Formula  Symmetry  Functional  Lowest zone-center optical phonon frequency (negative if imaginary) [cm^-1]
TaMnGaC  P-6m2, #187  PET-OMat-S (machine-learned potential)  67.67
Bi4As2O3  P-3m1, #164  rVV10  -107.1
Ba5Al6  P-6m2, #187  DFT-PBEsol  47.75
V3Zn  Pm-3m, #221  PET-OMat-S (machine-learned potential)  180.5
Ti2VNi3  R-3m, #166  PET-OMat-S (machine-learned potential)  96.08
CsBiH  C2/m, #12  DFT-PBEsol  15.88
Ti2Ta3V3  Immm, #71  SevenNet-0 (machine-learned potential)  54.87
CsKZn2Bi2  P-3m1  DFT-r2SCAN  29.68